Simulation summary

When beta-SeO₂ is calculated with HSE06+D3, the calculated minimum direct energy gap is 5.64 eV, the theoretical density is 4.37 g cm⁻³ and the energy above the lowest-energy combination of other phases is 7 meV/atom. Measurements on SeO2 (downeyite, P42/mbc) find a density of 4.161 g/cm³ (X-ray).